gas-phase reaction Hf(N(CH3)2)3Cp + cyclo[NHSiH2NHSiH2] → Hf(NHSiH2NHSiH2N(CH3)2)(N(CH3)2)2Cp, second reactant: a molecular model of a silazane ring of two Si; surface modeled: silicon nitride by ωB97X-D3(BJ) -> Hf-N distance (reacting bond in the first reactant) 2.05 Å, Hf-N Mayer bond order (reacting bond in the first reactant) 1.04, Hirshfeld charge on the Hf in the first reactant 0.63 e